Computed values

compound	symmetry	functional	total magnetic moment per atom [Bohr magnetons per atom]
α-molybdenum trichloride	C2/m	LC-ωPBE	0.00
CaIr2O6	P-31m	MS-B86bl	0.23
AlNi<sub>2</sub>Pd	P4/mmm	LDA	0.08
VMg<sub>3</sub>O<sub>4</sub>	P2/c	HSE06	0.00